{"compound": "tetragonal Na₂MnSnSe₄", "space_group": "I4̄, tetragonal", "method": "r2SCAN+rVV10", "largest atomic spin magnetic moment [μB]": 4.402}
{"compound": "U3O8", "space_group": "P-62m", "system": "(10-10) surface, 11.7 Å film", "method": "HISS", "largest atomic spin magnetic moment [μB]": 0.854}